Computed values

r²SCAN on HSE06 geometries gives an In–Lu defect pair (In_Hf–Lu_Hf) in m-hafnium(IV) oxide (charge -1, spin 1/2, about C1 symmetry, nucleus: O with 3 Hf at 2.05 to 2.15 Å, 2.65 Å from the atom with the most spin) (remark: this charge is never the stable one; in a test radical the isotropic part was over 25% off the all-electron value) an isotropic ¹⁷O HFCC of -19.5 MHz and a ¹⁷O anisotropic HFCC A_aniso (A∥ = A_iso + 2A_aniso) of -16.9 MHz.

PBEsol on HSE06 geometries predicts that F on the O site (F_O) in zircon-type ZrSiO4 (charge 0, spin 1/2, about Cs symmetry, nucleus: O with 1 Si at 1.62 Å and 2 Zr at 2.12 to 2.19 Å, 2.12 Å from the atom with the most spin) (remark: this charge is never the stable one) has an isotropic ¹⁷O HFCC of 3.85 MHz, a ¹⁷O anisotropic HFCC A_aniso (A∥ = A_iso + 2A_aniso) of -1.47 MHz, a CQ(¹⁷O) of -2.14 MHz and a N↑ − N↓ in the atom's Voronoi cell of 0.027 electrons.

DFT-HSE06 predicts that Mn on the Hf site (Mn_Hf) in hafnium(IV) silicate (space group No. 141) (charge -2, spin 5/2, about D2d symmetry, nucleus: O with 1 Si at 1.60 Å, 1 Hf at 2.03 Å and 1 Mn at 2.42 Å, 2.42 Å from the atom with the most spin, mean of 4 alike) has an isotropic ¹⁷O HFCC of -4.63 MHz, a ¹⁷O anisotropic HFCC A_aniso (A∥ = A_iso + 2A_aniso) of -1.14 MHz, a CQ(¹⁷O) of -3.53 MHz, an electric field gradient asymmetry parameter of 0.01, a N↑ − N↓ in the atom's Voronoi cell of 0.028 electrons and a PAW-sphere s spin population of the atom of 0.003 electrons.

DD-PBE0 on HSE06 geometries gives a C–Ge defect pair (C_Al–Ge_Al) in corundum (aluminum(III) oxide) (charge -1, spin 1/2, about C3 symmetry, nucleus: O with 4 Al at 1.89 to 2.00 Å, 2.67 Å from the atom with the most spin, mean of 3 alike) (remark: this charge is never the stable one) an isotropic ¹⁷O HFCC of -37.3 MHz, a ¹⁷O anisotropic HFCC A_aniso (A∥ = A_iso + 2A_aniso) of -6.49 MHz, a CQ(¹⁷O) of 2.13 MHz and a N↑ − N↓ in the atom's Voronoi cell of 0.051 electrons.